DFT results

According to PET-OMat-S (machine-learned potential), Ag2CdSiS4 (I-42m, No. 121) has a volume of 22.8 Å³/atom.